Ba2ZrTiO6 [Fm-3m, no. 225] (uniaxial [111] strain of +1.5%) was studied in DFT-r2SCAN, where its lattice parameter a equals 8.212 angstrom, its mass density equals 6.114 g/cm³, its average nearest-neighbour interatomic distance equals 2.184 angstrom, its minimum first-shell distance around Zr equals 2.113 angstrom, its distance from zirconium to the furthest atom in its first coordination sphere equals 2.113 angstrom and its mean strain normal to the load axis equals -0.356 %.

Na2BaSrSb2 [P-4m2, no. 115] was studied in DFT-r2SCAN, where its lattice parameter a equals 5.502 angstrom, its c equals 7.780 angstrom, its mass density equals 3.628 g/cm³ and its average nearest-neighbour interatomic distance equals 3.354 angstrom.

GaAl2As3 [P3m1] (+2.4% biaxial strain in the (11-20) plane) was studied in DFT-PBEsol, where its lattice parameter a equals 4.081 angstrom, its c equals 10.08 angstrom, its mass density equals 4.055 g/cm³, its average nearest-neighbour interatomic distance equals 2.477 angstrom, its minimum first-shell distance around Ga equals 2.480 angstrom and its distance from gallium to the furthest atom in its first coordination sphere equals 2.509 angstrom.

Within DFT-r2SCAN, CaNi2AgZn2 [P-3m1, no. 164] is found to have a lattice parameter a of 4.195 angstrom, a c of 6.525 angstrom, a mass density of 6.615 g/cm³ and an average nearest-neighbour interatomic distance of 2.587 angstrom.

Within DFT-r2SCAN, Sc2PtPd [Fm-3m] is found to have a lattice parameter a of 6.573 angstrom, a mass density of 9.155 g/cm³ and an average nearest-neighbour interatomic distance of 2.846 angstrom.

CaClI [C2/m, no. 12] (uniaxial [001] strain of -1.5%) was studied in HSE06+D3, where its lattice parameter a equals 14.31 angstrom, its lattice parameter b equals 4.348 angstrom, its c equals 7.311 angstrom, its mass density equals 3.151 g/cm³, its average nearest-neighbour interatomic distance equals 2.863 angstrom and its minimum first-shell distance around Ca equals 2.734 angstrom.

Within DFT-r2SCAN, Na2TiTeO6 [R3] is found to have a lattice parameter a of 5.224 angstrom, a c of 15.69 angstrom, a mass density of 4.264 g/cm³, an average nearest-neighbour interatomic distance of 1.994 angstrom and an average bond length from Na to its 6 closest atoms of 2.403 angstrom.

Within DFT-HSE06, Sr2HfO4 [Pbam] is found to have a lattice parameter a of 6.034 angstrom, a lattice parameter b of 10.27 angstrom, a c of 3.351 angstrom, a mass density of 6.680 g/cm³, an average nearest-neighbour interatomic distance of 2.208 angstrom and an average bond length from Hf to its 6 closest atoms of 2.128 angstrom.

Be4ZrTi [Immm, no. 71] (biaxially strained by -0.5% in the (001) plane) was studied in DFT-r2SCAN, where its lattice parameter a equals 3.706 angstrom, its lattice parameter b equals 6.103 angstrom, its c equals 6.584 angstrom, its mass density equals 3.906 g/cm³, its average nearest-neighbour interatomic distance equals 2.311 angstrom and its minimum first-shell distance around Ti equals 2.554 angstrom.

Within DFT-r2SCAN, HfV2In4 [I4/mmm] is found to have a lattice parameter a of 6.982 angstrom, a c of 5.524 angstrom, a mass density of 9.122 g/cm³, an average nearest-neighbour interatomic distance of 2.828 angstrom and an average bond length from In to its 9 closest atoms of 2.877 angstrom.

Na2AgCl3 [Immm, no. 71] was studied in DFT-r2SCAN, where its lattice parameter a equals 3.965 angstrom, its lattice parameter b equals 5.578 angstrom, its c equals 11.82 angstrom, its mass density equals 3.307 g/cm³ and its average nearest-neighbour interatomic distance equals 2.787 angstrom.

Within DFT-r2SCAN, Ta4Co3 [P6/mmm, no. 191] is found to have a lattice parameter a of 4.865 angstrom, a c of 4.906 angstrom, a mass density of 14.87 g/cm³ and an average nearest-neighbour interatomic distance of 2.540 angstrom.